First-principles data

formula; space group; method; nearest neighbours (H–N) [Å]; nearest neighbours (C–H) [Å]; nearest neighbours (C–O) [Å]; nearest neighbours (C–N) [Å]
triclinic C₁₁H₉N₃O; P1̄; r2SCAN+rVV10; 1.02; 1.08; 1.23; 1.33